DFT results

- TiS2 (space group P42/mnm): HISS (remark: without LO-TO splitting) top optical phonon 428 cm⁻¹
- TaTi5Rh2 (space group P-4m2): DFT-PBEsol (remark: without LO-TO splitting) top optical phonon 318 cm⁻¹
- KLiCu₂Br₄ (space group I222), -0.5% uniaxial strain along [010]: HISS (remark: without LO-TO splitting) top optical phonon 309 cm⁻¹
- InB₃N₄ (space group P4̄m2): DFT-HSE06 (remark: without LO-TO splitting) top optical phonon 1136 cm⁻¹
- Sc₅RuAl₄ (space group P4/mmm): PET-MAD-S 1.6 (machine-learned potential) (remark: without LO-TO splitting) top optical phonon 316 cm⁻¹
- Sr₂Zn₄AlInSi₂ (space group C2): DFT-r2SCAN (remark: without LO-TO splitting) top optical phonon 329 cm⁻¹
- Ruddlesden–Popper Sr₃Ti₂O₇ (space group I4/mmm), -0.8% biaxial strain in the (001) plane: DFT-r2SCAN (remark: without LO-TO splitting) top optical phonon 680 cm⁻¹
- Ca₄AsSbO (space group I4mm), -0.8% biaxial strain in the (100) plane: DFT-HSE06 (remark: without LO-TO splitting) top optical phonon 393 cm⁻¹